DFT results

According to PBEsol, tetragonal Ti4FeAu3 (space group P4/mmm, #123) (-1.5% biaxial strain parallel to (110)) has an electronic density of states near the Fermi level (within about 0.2 eV) of 1.123 states/eV per atom, a strain energy per atom of 4.959 meV per atom and an average of the two in-plane principal stresses (tension taken as positive) of -3.180 GPa.

At the r²SCAN level, orthorhombic Ti3SiB (space group Cmcm, #63) (at the lattice parameters of Ti3SiC) shows an electronic density of states near the Fermi level (within about 0.2 eV) of 0.611 states/eV per atom, a GH of 103.8 GPa, an isotropic Young's modulus in the Voigt–Reuss–Hill (VRH) scheme of 262.1 GPa, a VRH Poisson's ratio of 0.262, a vL (polycrystal) of 8.477 km s⁻¹ and a polycrystalline transverse sound velocity of 4.812 km s⁻¹.

According to PBEsol, Zr3W2 (space group I4/mmm) (-0.8% uniaxial strain along [001]) has an electronic density of states near the Fermi level (within about 0.2 eV) of 1.484 states/eV per atom, a strain energy per atom of 0.505 meV per atom and a σ (uniaxial, tension positive) of -0.784 GPa.

According to mBEEF, MgHg2Te3 (space group P-3m1) has an electronic density of states near the Fermi level (within about 0.2 eV) of 0.522 states/eV per atom.

According to PBEsol, orthorhombic NbV2Si (space group Ama2, #40) (+1% biaxial strain parallel to (100)) has an electronic density of states near the Fermi level (within about 0.2 eV) of 1.458 states/eV per atom, a strain energy per atom of 3.654 meV per atom and an average of the two in-plane principal stresses (tension taken as positive) of 3.357 GPa.

According to GFN1-xTB (tight binding), monoclinic NbMoWSSe5 (space group Cm, #8) (+3.6% biaxial strain parallel to (001)) (remark: doubtful: the average over energy may be far from the value at the Fermi level itself, and can even change the other way) has an electronic density of states near the Fermi level (within about 0.2 eV) of 0.670 states/eV per atom.

At the PBEsol+SOC level, monoclinic CrCo2Te4 (space group C2/m, #12) shows an electronic density of states near the Fermi level (within about 0.2 eV) of 0.760 states/eV per atom, a largest local spin magnetic moment μ_spin of 2.660 μB and a highest atom-resolved orbital moment mL in absolute value of 0.026 μB.

At the MN12-SX level, tetragonal HfTaCoSi2 (space group I-4m2, #119) shows an electronic density of states near the Fermi level (within about 0.2 eV) of 0.414 states/eV per atom, a spin polarisation near the Fermi level of 15.22 % and a largest local spin magnetic moment μ_spin of 1.831 μB.